First-principles data

Formula  System  Method  Result
intermediate in the aqueous cleavage of the W-N bond of WO2(OH)-NHWO2OH (a cluster model of the oxidised surface of a nitride of W) by HF2⁻  3 further explicit waters, etchant at 1 mol/L, a path on which the metal first binds the new group; at this point: with the bond whole and a new group other than water on the metal  B3LYP-D4/C-PCM  W–N distance to the leaving group 2.200 Å; tungsten–fluorine distance in the new bond 2.009 Å; angle between the newly bound group and the leaving group at the reaction center 78 degrees
the reactant complex of the gas-phase protolysis W((CH3)3CN)2(N(CH3)2)2 + HCOOH → W((CH3)3CN)2(N(CH3)2)(HCOO) + HN(CH3)2  singlet  ωB97X-D3(BJ)  W–N separation for the bond that undergoes scission in the reaction 2.01 Å; tungsten-nitrogen bond order from Mayer analysis for the bond that the reaction breaks 0.83; H–O separation for the bond that undergoes scission in the reaction 1.02 Å; hydrogen-oxygen bond order from Mayer analysis for the bond that the reaction breaks 0.83; d(W–O) for the bond formed by the reaction 3.81 Å; tungsten-oxygen bond order from Mayer analysis for the bond that the reaction forms 0.03